- a-InGaZnO4 cooled at a rate of 3 × 10¹² K/s, O atom (bonded to 3 In and 1 Ga; 3.25 Å from the defect) at an O vacancy holding one H (charge +1; as H on metal; the missing O was bonded to 2 In and 1 Ga; nearest metals Ga at 1.9 Å, In at 2.0 Å, In at 2.4 Å, Ga at 3.3 Å and Zn at 3.4 Å): HSE06 on r2SCAN geometries (remark: such values missed their lab check; a learned potential made the glass) oxygen-17 quadrupolar coupling C_Q 4.87 MHz